{"formula": "amorphous In-Ga-Zn-O (In:Ga:Zn = 5:1:6)", "case": "In atom (neighbours O at 2.06, 2.07, 2.11, 2.16 and 2.33 Å; nearest metal In at 3.02 Å; 4.61 Å from the defect) at an O vacancy holding one H (charge 0; as H on metal; the missing O was bonded to 1 In, 1 Ga and 1 Zn; nearest metals Zn at 1.7 Å, Ga at 1.8 Å, In at 2.3 Å, Zn at 3.4 Å and Zn at 3.5 Å)", "xc": "DFT (r2SCAN)", "remark": "a learned potential made the glass; it may ionize in a larger cell; this form is never the stable one in HSE06", "s-orbital spin population in the atom's PAW sphere [electrons]": 0.002, "l = 1 projected spin population in the atom's PAW augmentation sphere [electrons]": 0.000, "d component of the site-projected spin magnetisation (PAW sphere) [electrons]": 0.000}